Calculated properties

Q: What does SCAN give for tetragonal ordered Si$_{0.5}$Sn$_{0.5}$ [I$\bar{4}$m2]?
A: The average DOS within approximately ±0.2 eV of the Fermi level is 0.380 states/eV per atom and the average v$_{F}$ is 13.00 10⁵ m/s.

Q: What does PBE give for monoclinic PdNi$_{3}$Pt$_{2}$Si$_{2}$ [Pm]?
A: The average DOS within approximately ±0.2 eV of the Fermi level is 0.498 states/eV per atom.